Simulation summary

the CsCl-type RuSi(110) / 7 atomic planes of N-terminated rock-salt TiN(111) / CsCl-type RuSi(110) junction, listed from the bottom up, matched at 7:11:7 surface cells, strained by up to 2.6%, each crystal's close-packed rows turned from the last one's by 17° then 17° by r²SCAN + Landauer transport (remark: this method missed its lab check on sharp joins of pure metals; an idealized interface) → resistance-area product 7.94 fΩ m², mean electron reflection probability 75.8 %, area-normalised Landauer conductance, G/A 0.09538 ×10¹⁵ S/m²
gaseous Sc(NH2)3, name: triamidoscandium by B2GP-PLYP-D3(BJ)//ωB97X-D3(BJ) (remark: not checked against measurements; the ion is at best metastable) → EA (adiabatic) 0.07 eV, vertical detachment energy (VDE) of the anion 0.36 eV
free pair of neutral zirconium and lead atoms, head-on approach along the lowest potential curve found, at the stated c.m. energy by scalar-relativistic PBE0 (remark: not checked against measurements; lacks spin-orbit coupling, which matters here) → closest-approach distance at 1 eV 2.145 angstrom, closest-approach distance at 3 eV 2.036 angstrom, closest-approach distance at 10 eV 1.821 angstrom, closest-approach distance at 30 eV 1.566 angstrom, closest-approach distance at 100 eV 1.258 angstrom
the Σ27 (115)[1-10] symmetric tilt grain boundary in fcc Ir by r²SCAN → minimum Ir–Ir separation 2.61 angstrom
the gas-phase reaction Pb(OMe)2 → PbH(OMe) + HCHO by ωB97M-V (remark: not checked against measurements; the saddle lies below the separated products) → one-step activation enthalpy at 298 K 122.7 kJ mol⁻¹, one-step free-energy barrier, ΔG‡, at T = 298 K and p = 1 bar 125 kJ mol⁻¹, one-step free-energy barrier, ΔG‡, at T = 500 K and p = 1 bar 126 kJ mol⁻¹, one-step free-energy barrier, ΔG‡, at T = 700 K and p = 1 bar 126 kJ mol⁻¹, entropy of activation at 298 K and 1 bar (one step) -9 J/(mol K)
clean amorphous InGaZnO4, intact adsorbed ZnMe2, adsorbate coverage of 0.86 per nm² by r²SCAN on r²SCAN+rVV10 geometries (remark: one small patch, and a learned potential made the glass; at best metastable, as a reacted form is lower) → ΔE_vac relative to the adsorbate-free surface -0.55 eV
monoclinic HfO2, Au_Hf defect, net spin moment: 0 μB for charge -1, 1 μB for charge -2 by r²SCAN → configuration coordinate displacement ΔQ for the -1/-2 transition 2.33 amu^½ Å, max. atomic displacement, -1/-2 0.16 angstrom
aqueous [Si(C6H4O2)2(OH)]⁻, trigonal bipyramidal, singlet, ligand bound by 4 phenolic O; ligand, in any protonation state: catecholate by B3LYP-D4/C-PCM with no outer waters → O–H distance for the bond involving the most positive hydrogen atom 0.968 angstrom, ZPE 504.7 kJ mol⁻¹, Si coordination number 5
H–Si(111) (one Si–H bond per surface Si), band of the symmetric Hf-Cl stretch of Cl bonded to Hf (one mode per cell) at the reacting site after the step Si-H* + HfCl4 → Si-HfCl3* + HCl, cell area 1.2 nm² by r²SCAN+rVV10 (remark: the product may have lower forms) → average bond length for the stretching mode 2.298 angstrom, Cartesian spring constant between the bonded atoms along the internuclear axis 16.4 eV/Å²
ferroelectric LiNbO3, Zn_Nb defect by r²SCAN → number of unpaired electrons in the +3 charge state 0.0, number of unpaired electrons in the +2 charge state 1, number of unpaired electrons in the +1 charge state 0.0, number of unpaired electrons in the -3 charge state 0.0, local magnetic moment on the Zn atom in charge state +2, within its PAW sphere 0.01 Bohr magnetons
tetragonal SrAg2Ge2 (I4/mmm, no. 139), J ⟂ [1-10] within the (111) surface plane, single crystal, Fuchs-Sondheimer-type diffuse surfaces with p = 0 by r²SCAN + a Boltzmann size-effect model (remark: not checked against measurements; its bulk resistivity comes from a calculation that missed its lab check) → line resistivity at 295 K (5 nm CD, aspect ratio 1) 32.8 uOhm cm, line resistivity at 295 K (10 nm CD, aspect ratio 1) 21.1 uOhm cm, line resistivity at 295 K (20 nm CD, aspect ratio 1) 15.3 uOhm cm
CC(O)CHC(C)O* dissociation into CC(O)CHCO* and C* on Mo(111) by optB88-vdW//rev-vdW-DF2 (remark: not checked against measurements) → energy change of the surface reaction, each species adsorbed on its own -0.19 eV
gaseous MoOCl2⁻, doublet, anion of: dichlorooxomolybdenum by PBE0-D3(BJ)//ωB97X-D3(BJ) → quartet–doublet electronic energy gap (EQ − ED) 0.12 eV
rock salt ZnO with Mg on 50% of the cation sites, stress-free, one quasi-random Zn24Mg24O48 cell by HSE06 on r²SCAN+rVV10 geometries (remark: the same calculation in r2SCAN+rVV10 missed its lab check) → energy relative to the wurtzite phase 40.7 meV per formula unit
gaseous SiH2(tBu)⁻, singlet, anion of: (tert-butyl)dihydridosilicon by ωB97X-D3(BJ) → Si partial atomic charge (Hirshfeld) -0.29 e, Hirshfeld charge on each terminal H atom bonded to the central Si -0.15 e, Hirshfeld charge on the tert-butyl group -0.40 e
orthorhombic PtSi (Pnma, no. 62), unsupported (010) film with a thickness of 0.9 nm, made, 5-layer slab by r²SCAN → optimized spacing between layers 1 and 2, counted from the top surface 1.676 angstrom, optimized spacing between layers 2 and 3, counted from the top surface 1.815 angstrom, optimized spacing between layers 3 and 4, counted from the top surface 1.815 angstrom